DFT results

the gas-phase dissociative electron attachment e⁻ + SeHBr → SeBr⁻ + H by B2GP-PLYP-D3(BJ)//ωB97X-D3(BJ) (remark: not checked against measurements) -> minimum energy thermochemically required for the reaction at 0 K 0.49 eV
gas-phase dissociative ionization e⁻ + SnMe2I → SnMe2⁺ + I + 2 e⁻ by CCSD(T)//ωB97X-D3(BJ) (remark: not checked against measurements) -> minimum energy thermochemically required for the reaction at 0 K 9.51 eV
the gas-phase dissociative electron attachment e⁻ + PGMEA → CH3OCH2CHCH3 + OAc⁻, parent molecule: 1-methoxy-2-propyl acetate by B2GP-PLYP-D3(BJ)//ωB97X-D3(BJ) (remark: not checked against measurements) -> minimum energy thermochemically required for the reaction at 0 K 0.57 eV
the gas-phase ion-pair formation e⁻ + GeH3Cl → GeH3⁺ + Cl⁻ + e⁻ by CCSD(T)//ωB97X-D3(BJ) (remark: not checked against measurements) -> minimum energy thermochemically required for the reaction at 0 K 8.53 eV
the gas-phase dissociative electron attachment e⁻ + LaCl → La⁻ + Cl by CCSD(T)//ωB97X-D3(BJ) (remark: not checked against measurements; a ground state's spin is unsure; an atom's spin-orbit lowering may be too small) -> minimum energy thermochemically required for the reaction at 0 K 4.60 eV
gas-phase dissociative electron attachment e⁻ + HiPr-amd → iPr-amd + H⁻, parent molecule: N,N'-diisopropylacetamidine by B2GP-PLYP-D3(BJ)//ωB97X-D3(BJ) (remark: not checked against measurements) -> minimum energy thermochemically required for the reaction at 0 K 3.59 eV
the gas-phase dissociative ionization e⁻ + YH(NHMe)2 → YH(NHMe) + NHMe⁺ (rearranged) + 2 e⁻ by CCSD(T)//ωB97X-D3(BJ) (remark: not checked against measurements) -> minimum energy thermochemically required for the reaction at 0 K 9.93 eV
gas-phase dissociative ionization e⁻ + Hmmp → CH3OCHC(CH3)2OH + H⁺ + 2 e⁻, parent molecule: 1-methoxy-2-methyl-2-propanol by B2GP-PLYP-D3(BJ)//ωB97X-D3(BJ) (remark: this method's mean absolute error is over its lab check's limit) -> minimum energy thermochemically required for the reaction at 0 K 17.57 eV
gas-phase dissociative electron attachment e⁻ + InH2Et → InH2 + C2H5⁻ by CCSD(T)//ωB97X-D3(BJ) (remark: not checked against measurements) -> minimum energy thermochemically required for the reaction at 0 K 2.75 eV
gas-phase ion-pair formation e⁻ + GeCp2 → GeCp⁺ + Cp⁻ + e⁻ by B2GP-PLYP-D3(BJ)//ωB97X-D3(BJ) (remark: not checked against measurements) -> minimum energy thermochemically required for the reaction at 0 K 6.07 eV
the gas-phase dissociative ionization e⁻ + Si(CH2tBu)(OMe)3 → Si(OMe)3 + CH2tBu⁺ (rearranged) + 2 e⁻ by B2GP-PLYP-D3(BJ)//ωB97X-D3(BJ) (remark: not checked against measurements) -> minimum energy thermochemically required for the reaction at 0 K 10.41 eV
gas-phase dissociative ionization e⁻ + WO2Et2 → WO2Et + C2H5⁺ + 2 e⁻ by B2GP-PLYP-D3(BJ)//ωB97X-D3(BJ) (remark: not checked against measurements) -> minimum energy thermochemically required for the reaction at 0 K 11.37 eV
gas-phase ion-pair formation e⁻ + Si(O)MeCl → Si(O)Me⁺ + Cl⁻ + e⁻ by PBE0-D3(BJ)//ωB97X-D3(BJ) (remark: not checked against measurements) -> minimum energy thermochemically required for the reaction at 0 K 9.24 eV
gas-phase DI process e⁻ + C2F3I → 2e⁻ + CFI⁺ + CF2, parent molecule: trifluoroiodoethylene by ωB97M-V//ωB97X-D3(BJ) -> minimum energy thermochemically required for the reaction at 0 K 13.02 eV
the gas-phase dissociative ionization e⁻ + Sn(tBu) → Sn + tBu⁺ + 2 e⁻ by CCSD(T)//ωB97X-D3(BJ) (remark: not checked against measurements; an atom's spin-orbit lowering may be too small) -> minimum energy thermochemically required for the reaction at 0 K 8.64 eV
gas-phase dissociative ionization e⁻ + P(NMe2)3 → P(NMe2)2 + NMe2⁺ + 2 e⁻ by PBE0-D3(BJ)//ωB97X-D3(BJ) (remark: not checked against measurements; a ground state's spin is unsure; the ion is taken intact, though it has a lower isomer) -> minimum energy thermochemically required for the reaction at 0 K 11.46 eV